{"compound": "amorphous In-Ga-Zn oxide (In:Ga:Zn = 2:3:1)", "system": "O atom (bonded to 1 In and 2 Ga; 2.84 Å from the defect) at interstitial H (charge +1; as a hydroxyl; nearest metals Ga at 2.3 Å, Ga at 2.6 Å, In at 2.6 Å, In at 3.0 Å and Ga at 3.0 Å)", "method": "DFT-r2SCAN", "remark": "not checked against measurements; a learned potential made the glass; without the cell's charged background, about 0.2 eV higher per unit of positive charge; with the core hole its sign may differ", "O 1s binding energy shift in the initial-state approximation, relative to the O mean in the pristine film [eV]": 0.38, "initial-state O 1s core-level binding energy shift relative to the same atom in the defect-free structure [eV]": 0.11}
{"compound": "amorphous indium gallium oxide with an atomic In:Ga ratio of 1:2", "system": "O atom (bonded to 1 In and 2 Ga; 3.44 Å from the defect) at interstitial H (charge -1; as a hydroxyl; nearest metals Ga at 2.5 Å, Ga at 2.5 Å, Ga at 2.5 Å, Ga at 2.6 Å and In at 2.8 Å)", "method": "DFT-r2SCAN", "remark": "not checked against measurements; a learned potential made the glass; metals trap two of the electrons, and in HSE06 such forms are almost never as stable as charge +1; includes a lasting rearrangement of the glass; without the cell's charged background, about 0.2 eV higher per unit of positive charge; with the core hole its sign may differ", "O 1s binding energy shift in the initial-state approximation, relative to the O mean in the pristine film [eV]": -0.24, "initial-state O 1s core-level binding energy shift relative to the same atom in the defect-free structure [eV]": -0.19}
{"compound": "amorphous gallium zinc oxide with an atomic Ga:Zn ratio of 1:1", "system": "O atom (bonded to 2 Ga and 1 Zn; 3.20 Å from the defect) at an O vacancy (charge 0; the missing O was bonded to 1 Ga and 3 Zn; nearest metals Zn at 1.6 Å, Zn at 1.6 Å, Zn at 1.9 Å, Ga at 2.2 Å and Ga at 3.2 Å)", "method": "DFT-r2SCAN", "remark": "not checked against measurements; a learned potential made the glass; with the core hole its sign may differ", "O 1s binding energy shift in the initial-state approximation, relative to the O mean in the pristine film [eV]": 0.23, "initial-state O 1s core-level binding energy shift relative to the same atom in the defect-free structure [eV]": 0.04}
{"compound": "amorphous In-Ga-Zn oxide (In:Ga:Zn = 1:3:2)", "system": "O atom (bonded to 2 Ga and 1 Zn; 3.98 Å from the defect) at an O vacancy holding two H (charge +2; as one H on metal and a hydroxyl; the missing O was bonded to 1 Ga and 3 Zn; nearest metals Zn at 1.8 Å, Zn at 1.9 Å, Ga at 2.2 Å, Zn at 2.9 Å and Ga at 3.3 Å)", "method": "DFT-r2SCAN", "remark": "not checked against measurements; a learned potential made the glass; without the cell's charged background, about 0.2 eV higher per unit of positive charge; with the core hole its sign may differ", "O 1s binding energy shift in the initial-state approximation, relative to the O mean in the pristine film [eV]": 0.31, "initial-state O 1s core-level binding energy shift relative to the same atom in the defect-free structure [eV]": 0.08}
{"compound": "amorphous In-Ga-Zn oxide (In:Ga:Zn = 1:2:1)", "system": "O atom (bonded to 1 In and 2 Ga; 3.17 Å from the defect) at an O vacancy holding two H (charge +2; as one H on metal and a hydroxyl; the missing O was bonded to 1 In, 1 Ga and 1 Zn; nearest metals Zn at 1.9 Å, Ga at 2.1 Å, In at 2.9 Å, Ga at 3.3 Å and Ga at 3.3 Å)", "method": "DFT-r2SCAN", "remark": "not checked against measurements; a learned potential made the glass; without the cell's charged background, about 0.2 eV higher per unit of positive charge; with the core hole its sign may differ", "O 1s binding energy shift in the initial-state approximation, relative to the O mean in the pristine film [eV]": 0.80, "initial-state O 1s core-level binding energy shift relative to the same atom in the defect-free structure [eV]": 0.19}
{"compound": "amorphous In-Ga oxide (In:Ga = 1:5)", "system": "O atom (bonded to 3 Ga; 3.11 Å from the defect) at interstitial H (charge -1; as a hydroxyl; nearest metals Ga at 2.3 Å, Ga at 2.6 Å, In at 2.7 Å, Ga at 2.8 Å and Ga at 3.1 Å)", "method": "DFT-r2SCAN", "remark": "not checked against measurements; a learned potential made the glass; metals trap two of the electrons, and in HSE06 such forms are almost never as stable as charge +1; without the cell's charged background, about 0.2 eV higher per unit of positive charge; with the core hole its sign may differ", "O 1s binding energy shift in the initial-state approximation, relative to the O mean in the pristine film [eV]": -0.13, "initial-state O 1s core-level binding energy shift relative to the same atom in the defect-free structure [eV]": -0.02}
{"compound": "amorphous form of In2O3", "system": "O atom (bonded to 3 In; 3.25 Å from the defect) at an O vacancy holding two H (charge 0; as two H on metals; the missing O was bonded to 3 In; nearest metals In at 2.2 Å, In at 2.3 Å, In at 2.4 Å, In at 3.2 Å and In at 3.2 Å)", "method": "DFT-r2SCAN", "remark": "not checked against measurements; a learned potential made the glass; with the core hole its sign may differ", "O 1s binding energy shift in the initial-state approximation, relative to the O mean in the pristine film [eV]": -0.16, "initial-state O 1s core-level binding energy shift relative to the same atom in the defect-free structure [eV]": 0.04}
{"compound": "amorphous 3:1:1 indium-gallium-zinc oxide", "system": "O atom (bonded to 3 In; 3.32 Å from the defect) at an O vacancy (charge +2; the missing O was bonded to 2 In and 1 Ga; nearest metals Ga at 2.1 Å, In at 2.2 Å, In at 2.3 Å, In at 3.2 Å and Zn at 3.3 Å)", "method": "DFT-r2SCAN", "remark": "not checked against measurements; a learned potential made the glass; includes a lasting rearrangement of the glass; without the cell's charged background, about 0.2 eV higher per unit of positive charge; with the core hole its sign may differ", "O 1s binding energy shift in the initial-state approximation, relative to the O mean in the pristine film [eV]": 0.34, "initial-state O 1s core-level binding energy shift relative to the same atom in the defect-free structure [eV]": 0.25}